Calculated properties

Calculations on Na₂GaIO₆ in P2₁/c with HSEsol yield a net magnetization of 0.00 μB per atom. Calculations on Cu₃PSe₃S in Cm with r2SCAN yield a net magnetization of 0.00 μB per atom. With r²SCAN+rVV10, we obtain for Zn₂BeTe₃ in Cc a net magnetization of 0.00 μB per atom. Calculations on Mn₅As₃ in Imm2 with r2SCAN (remark: the magnetic order is undecided) yield a net magnetization of 0.56 μB per atom.